crystal & symmetry & system & method & γ_surf [J m-2] \\
\hline
In6Ca2BaO12(10-10) & No. 174 & - & r²SCAN & 1.18 \\
Rh7GaBa8F40(11-2) & No. 2 & - & r²SCAN & 0.68 \\
Pd5S8 & F-43m & (311) surface & r²SCAN & 0.63 \\
OsRe(311) & No. 51 & - & r²SCAN & 3.75 \\